Calculated properties

Calculations on CaGe2O5 (P-1) with DFT-LDA yield a formation energy of -2.50 eV per atom.
Calculations on LaY₅Sb₃As₃ (Cm) with PET-OMAD-S (machine-learned potential) yield a formation energy of -1.34 eV per atom.
Calculations on CaMg₂Al₂N₄ (Cm) with mBEEF (remark: doubtful: it includes the strain energy of another functional's geometry) yield a formation energy of -1.27 eV per atom.
Calculations on Lu₃NiGa₂Ge₃ (P6̄2m) with DFT (PBEsol) yield a formation energy of -0.60 eV per atom.
Calculations on Ba2IrRh3Ga10 (Cm) with HSE06 hybrid DFT yield a formation energy of -0.66 eV per atom.
Calculations on Ba₄AgZn (P4/mmm) with rMS-RPBEl (remark: doubtful: it includes the strain energy of another functional's geometry) yield a formation energy of -0.13 eV per atom.
Calculations on Y₆Zn₅Al (Cmmm) with HSE06 hybrid DFT (remark: doubtful: it includes the strain energy of another functional's geometry) yield a formation energy of -0.42 eV per atom.
With PET-OMat-S (machine-learned potential), we obtain for ordered CoGe₁.₅Sn₀.₅ (Aem2) a formation energy of -0.09 eV per atom.
With OFR2, we obtain for In₃Al₂PAs₄ (Imm2) (remark: doubtful: it includes the strain energy of another functional's geometry) a formation energy of -0.40 eV per atom.
Calculations on Co₂PtPdSi₂ (P4mm) with DFT (PBEsol) yield a formation energy of -0.61 eV per atom.
With N12, we obtain for Ca2ZnNAs (P21/m) (remark: doubtful: it includes the strain energy of another functional's geometry) a formation energy of -0.69 eV per atom.
Calculations on AgZnAsO₄ (I4̄) with HSE06 hybrid DFT yield a formation energy of -1.17 eV per atom.
With PET-MAD-S 1.6 (machine-learned potential), we obtain for Li3AgPb4Te4F4 (I-42m) a formation energy of -1.41 eV per atom.
With HSE06 hybrid DFT, we obtain for YSc₃Ge₈ (C222) a formation energy of -0.39 eV per atom.
Calculations on Hf₂Se₃ (P2₁/m) with DFT (PBEsol) yield a formation energy of -1.28 eV per atom.
With DFT (PBEsol), we obtain for TiVNi₂SiGe₃ (C2/m) a formation energy of -0.33 eV per atom.
With HSE06 hybrid DFT, we obtain for Ru₆Ge₂Si (P6̄2m) a formation energy of -0.12 eV per atom.
Calculations on Ru₅Co₃ (P3m1) with PET-OMat-S (machine-learned potential) yield a formation energy of 0.10 eV per atom.
With r2SCAN meta-GGA, we obtain for PbSnS₂ (P2₁/c) (remark: doubtful: it includes the strain energy of another functional's geometry) a formation energy of -0.60 eV per atom.
Calculations on a 2D sheet of InRhF₆ (C2/m) (1 monolayer) with rVV10 yield a formation energy of -2.00 eV per atom.
With mBEEF, we obtain for tin telluride (SnTe) (P6₃/mmc) (remark: doubtful: it includes the strain energy of another functional's geometry) a formation energy of -0.17 eV per atom. Experiment gives SnTe (NaCl structure (B1), Fm-3m) a formation enthalpy of -61.2 kJ/mol, or -0.317 eV/atom (298 K).
Calculations on Pb2CdSe3 (P-3m1) with DFT (PBEsol) yield a formation energy of -0.51 eV per atom.
Calculations on ordered HfTe₀.₇₅Se₀.₂₅ (C2) with optB88-vdW (remark: doubtful: it includes the strain energy of another functional's geometry) yield a formation energy of -0.67 eV per atom.
Calculations on Zr₂In (P6₃/mmc) with HSE06 hybrid DFT (remark: doubtful: it includes the strain energy of another functional's geometry) yield a formation energy of -0.32 eV per atom.
With r2SCAN+SOC, we obtain for BaMg5Ga2 (Immm) a formation energy of -0.26 eV per atom.
Calculations on SrLuF₅ (C2/c) with HSE06 hybrid DFT yield a formation energy of -4.19 eV per atom.
Calculations on BeAg₂SiSe₄ (I4̄) with PET-OMat-S (machine-learned potential) yield a formation energy of -0.40 eV per atom.
With optPBE-vdW, we obtain for RuPd₃Si₄ (Pm) a formation energy of -0.48 eV per atom.
Calculations on Y₂Ge₃N₄O₃ (P4̄2₁m) with DFT (PBEsol) yield a formation energy of -1.45 eV per atom.
Calculations on Pb₂CdSnTe₄ (R3m) with DFT (PBEsol) yield a formation energy of -0.32 eV per atom.
With r2SCAN meta-GGA, we obtain for Mg₂Zn₃S₄Se (Cm) a formation energy of -1.22 eV per atom.
Calculations on Pd₂Cu (I4/mmm) with DFT (PBEsol) yield a formation energy of -0.07 eV per atom.